- 0.25 ML O(hcp)/Ru(0001)-(2×2), surface Ru atom (bonded to 9 Ru, and to N of the adsorbate; 1.2 Å below the adsorbate-free surface's top heavy atom) beside the adsorbed product of the step NH3 → NH2* + H* (NH3 dissociates at a bond to H), surface coverage 0.99 nm⁻²: r2SCAN+rVV10 (remark: the product may have lower forms) shortest bond length Ru-Ru 2.57 Å, longest bond length Ru-Ru 2.74 Å, bond length Ru-N (to the adsorbate) 2.07 Å